Simulation summary

* amorphous In-Ga-O with In:Ga = 1:5, O atom (bonded to 2 In and 1 Ga; 3.91 Å from the defect) at an O vacancy (charge 0; the missing O was bonded to 3 Ga; nearest metals Ga at 1.5 Å, Ga at 2.0 Å, Ga at 2.1 Å, In at 3.5 Å and Ga at 3.7 Å): r2SCAN (remark: not checked against measurements; a learned potential made the glass; with the core hole its sign may differ) O 1s binding energy shift in the initial-state approximation, relative to the O mean in the pristine film -0.53 eV, initial-state ΔBE(O 1s) vs. the same atom without the defect 0.12 eV
* amorphous Ga-Zn-O with Ga:Zn = 2:1, O atom (neighbours Ga at 1.87 Å (which has 3 O), Ga at 1.88 Å (5 O), Ga at 1.98 Å (5 O); 3.06 Å from the defect) at an O vacancy (charge 0; the missing O was bonded to 3 Ga; nearest metals Ga at 1.4 Å, Ga at 1.6 Å, Ga at 2.0 Å, Zn at 3.4 Å and Ga at 3.5 Å), 1 eV broadening, energy scale calibrated to ZnO's measured peak: LAK with a full core hole on r²SCAN geometries (remark: such values missed their lab check; a learned potential made the glass) O K-edge XAS peak position (5th of 5 peaks) 546.4 eV